First-principles data

SiH3Cl adsorbed on amorphous HfO2 film surface with an areal OH density of 6.7/nm² (A = 1.19 nm² per cell) was studied in r²SCAN+rVV10 (remark: not checked against measurements; one patch of a glass that a learned potential made), where its adsorption energy for molecular (undissociated) adsorption, negative if favourable equals -0.68 eV. Within transition-state theory on r²SCAN+rVV10, MoOCl4 adsorbed on bare cubic TaN(100), distorted (1.54 nm² cell) (remark: not checked against measurements; a bond of the adsorbed molecule is much longer than in the gas; a structure isn't fully relaxed; the ideal slab's distortion is peculiar to this cell) is found to have an activation energy of non-dissociative desorption at 250 °C (Arrhenius) of 7.61 eV, a log₁₀ of the Arrhenius prefactor for desorption of the intact molecule, in s⁻¹, at 250 °C of 19.4, a log10 k_des (k_des in s⁻¹) for desorption of the intact molecule at 150 °C of -71.3, a log10 k_des (k_des in s⁻¹) for desorption of the intact molecule at 250 °C of -53.9, a log10 k_des (k_des in s⁻¹) for desorption of the intact molecule at 350 °C of -42.2 and a log10 k_des (k_des in s⁻¹) for desorption of the intact molecule at 450 °C of -33.7. Within transition-state theory on rev-vdW-DF2//r²SCAN+rVV10, Mo(CO)6 adsorbed on (NH2 + H)/Si(100)-(2×1) (1 NH2 and 1 H per dimer, all NH2 on the same side of the row) (cell footprint 1.18 nm², gas pressure set to 10 Pa) (remark: not checked against measurements) is found to have a base-10 logarithm of the equilibrium fractional coverage of the intact adsorbate at 250 °C, without reactions of -10.0. The reaction MoH(C5H5)2* + H2 → MoH2(C5H5)* + CpH on Cu2O(100) with 5.6 bridging OH per nm² (a model of copper's native oxide), carrying the product of MoCp2H2 → MoH(C5H5)2* + H* (1.43 nm² cell, gas at 10 Pa) was studied in transition-state theory on HSE06-D3(BJ)//r²SCAN+rVV10 (remark: not checked against measurements), where its Arrhenius activation energy Ea with the adsorbed state as initial state, T = 250 °C equals 2.05 eV, its base-10 logarithm of the unimolecular rate constant from the adsorbed state in s⁻¹ at 250 °C equals -9.6, its log10 of the back-reaction rate constant in s⁻¹ at 250 °C equals 0.8, its Arrhenius desorption energy E_des of the gaseous product, T = 250 °C equals 0.82 eV, its decadic logarithm of the rate constant for release of the gaseous product from the surface in s⁻¹ at 250 °C equals 10.3 and its log10 of the probability of reaction per gas-surface collision at 250 °C equals -21.7. Bis(ethylcyclopentadienyl)ruthenium adsorbed on a full inhibitor layer of butanethiol (bound by BuSH → C4H9S* + ½ H2; 6.1 per nm²) on bare W(110) slab (A = 1.48 nm² per cell) was studied in optB88-vdW//r²SCAN+rVV10 (remark: not checked against measurements), where its adsorption energy for molecular (undissociated) adsorption, negative if favourable equals -0.61 eV. Within r²SCAN+rVV10, the reaction MoCl5 → MoCl4* + Cl* at a full inhibitor layer of ethanol (bound by EtOH → C2H5O* + H*; 5.1 per nm²) on bare TiSi2 (C54) (001) (A = 1.57 nm² per cell) (remark: not checked against measurements; the inhibitors move aside, over an unknown barrier; the slab has a lower form) is found to have a reaction energy before product desorption, relative to the separated reactants of -2.24 eV. The reaction Ru(PhEt)(Et-chd) → Ru(PhEt)* + Et-chd (with further changes of bonds; Ru(PhEt)(Et-chd) = (1-ethyl-1,4-cyclohexadiene)(ethylbenzene)ruthenium) on α-cristobalite SiO2(101) with a surface Si-H density of 4.9 nm⁻² (cell footprint 1.63 nm², gas pressure set to 10 Pa) was studied in transition-state theory on rev-vdW-DF2//r²SCAN+rVV10 (remark: this method missed its lab check on sticking probabilities; a lower path may exist; an upper limit; from a constrained structure, not a true saddle; with estimated vibrations), where its Arrhenius activation energy Ea with the adsorbed state as initial state, T = 250 °C equals 1.57 eV, its base-10 logarithm of the unimolecular rate constant from the adsorbed state in s⁻¹ at 250 °C equals -1.7 and its log10 of the probability of reaction per gas-surface collision at 250 °C equals -14.7. Within transition-state theory on r²SCAN+rVV10, the reaction Hf(MeCp)2Me(OMe) → Hf(MeCp)2(OMe)* + Me* (Hf(MeCp)2Me(OMe) = methoxo(methyl)bis(methylcyclopentadienyl)hafnium) on bare Pt(111) slab (cell footprint 1.07 nm², gas pressure set to 10 Pa) (remark: this method missed its lab check on sticking probabilities; a higher saddle may lie on the way; an approximate top, which may be no true saddle; its electronic state is in doubt; the saddle may be that of another motion; with estimated vibrations) is found to have a log₁₀ of the net reaction rate per surface site (s⁻¹) at 150 °C, side reactions ignored of 4.1, a log₁₀ of the net reaction rate per surface site (s⁻¹) at 250 °C, side reactions ignored of 4.1, a log₁₀ of the net reaction rate per surface site (s⁻¹) at 350 °C, side reactions ignored of 4.0 and a log₁₀ of the net reaction rate per surface site (s⁻¹) at 450 °C, side reactions ignored of 4.0. The reaction Ru(tmm)(CO)3 → Ru(tmm)(CO)2* + CO (Ru(tmm)(CO)3 = tricarbonyl(trimethylenemethane)ruthenium) at a full inhibitor layer of aniline (bound by aniline + OH* → C6H6N* + H2O; 2.7 per nm²) on amorphous MoO3 with 4.1 OH per nm² (a model of molybdenum's native oxide) (1.46 nm² cell, gas at 10 Pa) was studied in transition-state theory on rev-vdW-DF2//r²SCAN+rVV10 (remark: not checked against measurements; a structure isn't fully relaxed; from a constrained structure, not a true saddle; one patch of a glass that a learned potential made; with estimated vibrations), where its log₁₀ of the net reaction rate per surface site (s⁻¹) at 150 °C, side reactions ignored equals -13.2, its log₁₀ of the net reaction rate per surface site (s⁻¹) at 250 °C, side reactions ignored equals -10.6 and its log₁₀ of the net reaction rate per surface site (s⁻¹) at 350 °C, side reactions ignored equals -8.8. H2O adsorbed on a full inhibitor layer of 3-hexyne (bound by hexyne → C6H9* + ½ H2; 3.4 per nm²) on bare Co(0001) slab (A = 1.47 nm² per cell) was studied in transition-state theory on rev-vdW-DF2//r²SCAN+rVV10 (remark: r2SCAN+rVV10 missed its lab check on layers' densities and losses), where its activation energy of non-dissociative desorption at 250 °C (Arrhenius) equals 0.08 eV, its log10 k_des (k_des in s⁻¹) for desorption of the intact molecule at 150 °C equals 12.6, its log10 k_des (k_des in s⁻¹) for desorption of the intact molecule at 250 °C equals 12.8, its log10 k_des (k_des in s⁻¹) for desorption of the intact molecule at 350 °C equals 12.9 and its log10 k_des (k_des in s⁻¹) for desorption of the intact molecule at 450 °C equals 12.9. Trimethylindium adsorbed on a full inhibitor layer of (dimethylamino)trimethylsilane (bound by SiMe3(NMe2) + H* → SiC3H9* + C2H7N; 2.7 per nm²), less one molecule per cell, on amorphous Al2O3 film surface with an areal OH density of 7.2/nm² (A = 1.11 nm² per cell) was studied in transition-state theory on HSE06-D3(BJ)//r²SCAN+rVV10 (remark: not checked against measurements; one patch of a glass that a learned potential made; the slab has a lower form; with estimated vibrations), where its activation energy of non-dissociative desorption at 250 °C (Arrhenius) equals 1.32 eV, its log10 k_des (k_des in s⁻¹) for desorption of the intact molecule at 150 °C equals 4.2, its log10 k_des (k_des in s⁻¹) for desorption of the intact molecule at 250 °C equals 7.2 and its log10 k_des (k_des in s⁻¹) for desorption of the intact molecule at 350 °C equals 9.2. Within transition-state theory on rev-vdW-DF2//r²SCAN+rVV10, the reaction Hf(NEtMe)4 → C12H31HfN4* + H* (by C-H scission; Hf(NEtMe)4 = tetrakis(ethylmethylamido)hafnium) on TiC(100) (clean surface) (cell footprint 1.21 nm², gas pressure set to 10 Pa) (remark: this method missed its lab check on sticking probabilities; crowded by its periodic images) is found to have a base-10 logarithm of the unimolecular rate constant from the adsorbed state in s⁻¹ at 250 °C of 5.4. Within rev-vdW-DF2//r²SCAN+rVV10, a full inhibitor layer of isopropanol (bound by iPrOH → C3H7O* + ½ H2) on bare Cu(111) slab (inhibitor coverage 3.4 nm⁻² (molecules), 1.48 nm² cell) (remark: r2SCAN+rVV10 missed its lab check on layers' densities and losses) is found to have a mean ΔEr per molecule of -0.36 eV. Triisobutylaluminium adsorbed on a full inhibitor layer of butanethiol (bound by BuSH → C4H9S* + ½ H2; 5.9 per nm²), less one molecule per cell, on bare Mo(110) slab (cell footprint 1.54 nm², gas pressure set to 10 Pa) was studied in transition-state theory on optB88-vdW//r²SCAN+rVV10 (remark: not checked against measurements; with estimated vibrations), where its base-10 logarithm of the equilibrium fractional coverage of the intact adsorbate at 250 °C, without reactions equals -6.8. Within optB88-vdW//r²SCAN+rVV10, the reaction PH2(tBu) → PH(tBu)* + H* (PH2(tBu) = (tert-butyl)phosphine) on Si0.5Ge0.5(100)-2×1 surface with one hydrogen atom bonded to each end of every dimer (A = 1.22 nm² per cell) (remark: not checked against measurements; one random arrangement of the alloy) is found to have a reaction energy before product desorption, relative to the separated reactants of -0.55 eV. MoCl5 adsorbed on a full inhibitor layer of benzaldehyde (bound by benzaldehyde → benzaldehyde*; 2.2 per nm²), less one molecule per cell, on bare TiN(100) (1.78 nm² cell) was studied in transition-state theory on rev-vdW-DF2//r²SCAN+rVV10 (remark: not checked against measurements; its electronic state is in doubt; the inhibitors move aside, over an unknown barrier; with estimated vibrations), where its activation energy of non-dissociative desorption at 400 °C (Arrhenius) equals 4.91 eV, its log10 k_des (k_des in s⁻¹) for desorption of the intact molecule at 250 °C equals -28.1, its log10 k_des (k_des in s⁻¹) for desorption of the intact molecule at 400 °C equals -17.5 and its log10 k_des (k_des in s⁻¹) for desorption of the intact molecule at 550 °C equals -10.8. The reaction O-H* + Mo(cht)(CO)3 → O-Mo(CO)3(cht·H)* (Mo(cht)(CO)3 = tricarbonyl(cycloheptatriene)molybdenum) on hydroxylated monoclinic ZrO2(-111), with 4.5 bridging OH per nm² (1.33 nm² cell) was studied in ωB97M-V//r²SCAN+rVV10 (remark: r2SCAN+rVV10 missed its lab check on barriers; a lower, reacted state exists; includes a rearrangement of the surface), where its activation energy from the adsorbed state equals 1.17 eV. Within optB88-vdW//r²SCAN+rVV10, tetrakis(dimethylamido)hafnium adsorbed on a full inhibitor layer of butanethiol (bound by BuSH + OH* → C4H9S* + H2O; 5.5 per nm²) on (0001)-oriented wurtzite ZnO with a hydroxyl-terminated surface carrying 5.6 bridged OH groups/nm² (A = 1.44 nm² per cell) (remark: not checked against measurements; the polar slab has an unscreened field) is found to have an adsorption energy for molecular (undissociated) adsorption, negative if favourable of -0.76 eV. The reaction Mo(PhEt)2 → Mo(PhEt)* + PhEt (Mo(PhEt)2 = bis(ethylbenzene)molybdenum) on a-Si2N2O (NH2: 1.7 nm⁻², OH: 3.4 nm⁻², NH: 3.4 nm⁻²) (cell footprint 1.18 nm², gas pressure set to 10 Pa) was studied in transition-state theory on HSE06-D3(BJ)//r²SCAN+rVV10 (remark: r2SCAN+rVV10 missed its lab check on sticking probabilities; a lower path may exist; a spin crossing wasn't calculated; a structure isn't fully relaxed; crowded by its periodic images; its edge-sharing tetrahedra may be unusually reactive; its electronic state is in doubt; one patch of a glass that a learned potential made; the adsorbed product is no minimum; the products lie above the transition state; the saddle may be that of another motion; the slab has a lower form; with estimated vibrations), where its log₁₀ of the net reaction rate per surface site (s⁻¹) at 150 °C, side reactions ignored equals -26.1, its log₁₀ of the net reaction rate per surface site (s⁻¹) at 250 °C, side reactions ignored equals -21.5, its log₁₀ of the net reaction rate per surface site (s⁻¹) at 350 °C, side reactions ignored equals -18.4 and its log₁₀ of the net reaction rate per surface site (s⁻¹) at 450 °C, side reactions ignored equals -16.1. The reaction O-H* + RuO4 → O-RuO3(OH)* on hydroxylated h-La2O3(0001) with 10.0 OH nm⁻² (A = 1.20 nm² per cell) was studied in optB88-vdW//r²SCAN+rVV10 (remark: r2SCAN+rVV10 missed its lab check on barriers; the slab has a lower form; the surface has many forms, and lower ones may exist), where its transition-state energy relative to the separated reactants equals -0.44 eV. Within transition-state theory on r²SCAN+rVV10, bis(ethylcyclopentadienyl)ruthenium adsorbed on a full inhibitor layer of acetone (bound by acetone → C3H5O* + ½ H2; 4.4 per nm²) on bare Ru(0001) slab (cell footprint 1.57 nm², gas pressure set to 10 Pa) (remark: not checked against measurements; with estimated vibrations) is found to have a base-10 logarithm of the equilibrium fractional coverage of the intact adsorbate at 250 °C, without reactions of -7.4. Tetrakis(dimethylamido)hafnium adsorbed on a full inhibitor layer of bis(dimethylamino)dimethylsilane (bound by SiMe2(NMe2)2 + H* → SiC4H12N* + C2H7N; 3.1 per nm²) on amorphous Ta2O5 film surface with an areal OH density of 4.7/nm² (A = 1.27 nm² per cell) was studied in rev-vdW-DF2//r²SCAN+rVV10 (remark: not checked against measurements; one patch of a glass that a learned potential made; the slab has a lower form), where its adsorption energy for molecular (undissociated) adsorption, negative if favourable equals -0.60 eV. Within transition-state theory on rev-vdW-DF2//r²SCAN+rVV10, tetrakis(dimethylamido)hafnium adsorbed on a full inhibitor layer of butanethiol (bound by BuSH → C4H9S* + ½ H2; 6.5 per nm²), less one molecule per cell, on NiAl(110) (clean surface) (cell footprint 0.92 nm², gas pressure set to 10 Pa) (remark: not checked against measurements; the reference layer relaxed to a lower form; with estimated vibrations) is found to have a base-10 logarithm of the equilibrium fractional coverage of the intact adsorbate at 250 °C, without reactions of -9.0. Within HSE06-D3(BJ)//r²SCAN+rVV10, the reaction Si2H6 → SiH3* + SiH3* on Ge(100)-(2×1), with one H on each dimer atom (1.28 nm² cell) (remark: not checked against measurements) is found to have a reaction energy before product desorption, relative to the separated reactants, with the surface annealed of 0.81 eV.